DFT results

According to DD-PBE0 on HSE06 geometries, W$_\text{Hf}$-Sc$_\text{Hf}$ in m-HfO$_{2}$ (charge -1, spin 1, about C1 symmetry, nucleus: Hf with 7 O at 2.04 to 2.24 Å, 3.41 Å from the atom with the most spin) (remark: hardly checked against measurements for such a metal; the isotropic part lacks core polarization) has a ¹⁷⁷Hf isotropic hyperfine parameter a$_{iso}$ of 5.69 MHz and a ¹⁷⁷Hf anisotropic hyperfine parameter b (A∥ = a + 2b) of 0.20 MHz.